HSE06 hybrid DFT run on Ca6YSe8 (space group Fm-3m) finished: DOS within ~0.4 eV of EF = 0.356 states/eV per atom
TM run on orthorhombic AgSn5 (space group No. 69), neutral Ag on the Sn site (Ag_Sn) (site 2 of 3), simulation box of 24 atoms finished: DOS within ~0.4 eV of EF = 0.464 states/eV per atom
DFT (PBEsol) run on tetragonal Al2NP (space group No. 115), substitutional Ge impurity at the N site (Ge_N), 1/8 substitution finished: DOS within ~0.4 eV of EF = 0.105 states/eV per atom
DFT (PBEsol) run on rhombohedral PdZrF6 (space group No. 148), neutral Pd self-interstitial (Pd_i), simulation box of 32 atoms finished: DOS within ~0.4 eV of EF = 0.576 states/eV per atom
vdW-DF3-opt1 run on monoclinic TaPd7 (space group No. 12), substitutional Au impurity at the Pd site (Au_Pd) (next to 8 Pd and 4 Ta), 1/28 substitution finished: DOS within ~0.4 eV of EF = 0.579 states/eV per atom
r2SCAN meta-GGA run on tetragonal HfPd5Zn (space group No. 123) finished: DOS within ~0.4 eV of EF = 0.479 states/eV per atom
MVS run on MgYHgIn (space group Imm2) finished: DOS within ~0.4 eV of EF = 0.291 states/eV per atom
r2SCAN meta-GGA run on tetragonal Ba3Pd4Au4 (space group No. 121), neutral vacant Au site (Vac_Au), simulation box of 33 atoms finished: DOS within ~0.4 eV of EF = 0.223 states/eV per atom
DFT (PBEsol) run on Ca2Ir3PtSi4 (space group C222), Ga substituting for Si (site 2 of 3), 1 in 12 finished: DOS within ~0.4 eV of EF = 0.463 states/eV per atom
DFT-LDA run on monoclinic Zr4AsSeS4 (space group No. 8) finished: DOS within ~0.4 eV of EF = 0.430 states/eV per atom
BEEF-vdW run on hexagonal ZnPbTi4N2 (space group No. 187) finished: DOS within ~0.4 eV of EF = 0.605 states/eV per atom
HSE06 hybrid DFT run on rutile RuO2, substitutional P impurity at the Ru site (P_Ru), 1/8 substitution finished: DOS within ~0.4 eV of EF = 0.271 states/eV per atom
HSE06 hybrid DFT run on triclinic TaWS3Te (space group No. 1), neutral Te on the Ta site (Te_Ta) (6-fold site), simulation box of 24 atoms finished: DOS within ~0.4 eV of EF = 0.280 states/eV per atom
DFT (PBEsol) run on rhombohedral MgSc2Hf (space group No. 166), neutral vacant Hf site (Vac_Hf), simulation box of 36 atoms (remark: doubtful: it relaxed to a cell whose proportions differ from the given one's by over 8%) finished: DOS within ~0.4 eV of EF = 1.184 states/eV per atom
r²SCAN+rVV10 run on orthorhombic Ta2NbMoTe8 (space group No. 44) finished: DOS within ~0.4 eV of EF = 0.612 states/eV per atom
DFT (PBEsol) run on Cr2HfZrN4 (space group R3m), Ni substituting for Cr (site 1 of 2), 1 in 8 (remark: doubtful) finished: DOS within ~0.4 eV of EF = 0.474 states/eV per atom, near-EF spin polarization = -3.20 %, total spin moment ms of the cell = 17.16 Bohr magnetons